Calculated properties

Task: estimate the harmonic transition-state theory on optB88-vdW//rev-vdW-DF2 result for the bond scission of adsorbed Rh(CH2CHCH2)(CO)2 that gives Rh(CH2CHCH)(CO)2* and H* on rhodium (100) (remark: the same calculation in rev-vdW-DF2 missed its lab check on barriers; it probably has a faster way to split).
Answer: log10 kf(200 °C) in s⁻¹ 10.2, log10 kf(300 °C) in s⁻¹ 10.7, log10 kf(400 °C) in s⁻¹ 11.1, log10(k_rev/s⁻¹) at 300 °C, per site at unit coverages 7.0 and log₁₀ of the surface reaction probability per collision from the gas phase at 300 °C 0.0

Q: What does harmonic transition-state theory on rev-vdW-DF2 give for the reaction Ru(PhEt)(chd)* + O* → Ru(chd)* + cyclo[C(CH2CH3)CH(O)CHCHCHCH]* on Ru(10-15) precovered with 5.9 O per nm² (1.69 nm² cell, PhEt: ethylbenzene, chd: 1,3-cyclohexadiene) (remark: this method missed its lab check on clean surfaces' barriers; a bond is so stretched that an adsorbate may be little more than its pieces; the layer rearranges into a higher form than its reference, and a lower one may exist; the search may have missed a lower arrangement of the layer; the barrier may be too low, as DFT didn't follow the whole path; only an estimate, as no saddle converged; may be too fast, as any rise to the separated fragments isn't counted)?
A: The base-10 logarithm of the per-site forward rate constant in s⁻¹ at 200 °C and unit coverages is -1.9, the base-10 logarithm of the per-site forward rate constant in s⁻¹ at 300 °C and unit coverages is 0.8 and the base-10 logarithm of the per-site forward rate constant in s⁻¹ at 400 °C and unit coverages is 2.7.

Task: estimate the harmonic transition-state theory on optB88-vdW//rev-vdW-DF2 result for the bond scission of adsorbed N2H4 that gives NH2NH* and H* on iridium (100) (remark: the same calculation in rev-vdW-DF2 missed its lab check on barriers).
Answer: log10 kf(200 °C) in s⁻¹ 7.7, log10 kf(300 °C) in s⁻¹ 8.7, log10 kf(400 °C) in s⁻¹ 9.3, log10(k_rev/s⁻¹) at 300 °C, per site at unit coverages 4.6 and log₁₀ of the surface reaction probability per collision from the gas phase at 300 °C 0.0

Task: estimate the harmonic transition-state theory on optB88-vdW//rev-vdW-DF2 result for decomposition of adsorbed Mo(CH2CHCH2)(CO)2 to adsorbed Mo(CO)2 and adsorbed CH2CHCH2 on the Mo(111) surface (remark: the same calculation in rev-vdW-DF2 missed its lab check on barriers; the barrier may be far too high, as the path may not begin at the reactant's lowest pose).
Answer: log10 kf(200 °C) in s⁻¹ 6.9, log10 kf(300 °C) in s⁻¹ 8.2, log10 kf(400 °C) in s⁻¹ 9.1 and log10(k_rev/s⁻¹) at 300 °C, per site at unit coverages 10.3

Q: What does harmonic transition-state theory on rev-vdW-DF2 give for Ni(N,N,N',N'-tetramethylethylenediamine)Cl2* + Al(CH3)2Cl* → Ni(N,N,N',N'-tetramethylethylenediamine)Cl* + Al(CH3)2Cl2* on Al-terminated Ni2Al3(10-11) (tmeda: tetramethylethylenediamine) (remark: this method missed its lab check on barriers; only an estimate, as no saddle converged; further bonds break past the saddle)?
A: The base-10 logarithm of the per-site forward rate constant in s⁻¹ at 200 °C and unit coverages is 8.4, the base-10 logarithm of the per-site forward rate constant in s⁻¹ at 300 °C and unit coverages is 9.1, the base-10 logarithm of the per-site forward rate constant in s⁻¹ at 400 °C and unit coverages is 9.6 and the log10(k_rev/s⁻¹) at 300 °C, per site at unit coverages is 5.8.